formula	space group	functional	calculated VBM–CBM gap [eV]
C14H11O4Rb	C2/c	HSE06	4.61
Au2Cu2PtPd2	C2/m	HSE06	0.00
Ba5Re3O18N	P63cm	r2SCAN	2.79
Hf3In5	Cmmm	r2SCAN	0.00
Mn4MgO8	R-3m	HSE06	1.41
VRb3F6	P-1	HSE06	3.71
FeSr2O3	Immm	HSE06	2.50
AuAg2Te2	C2/m	r2SCAN+rVV10	0.00
CeLi3P2	P-3m1	HSE06	0.96
WFe4Pd	F-43m	HSE06	0.00
Nb2Ba4O9	P63/m	GW (G₀W₀@r2SCAN)	5.66
C7H5BrClNO2	P1	HSE06	4.40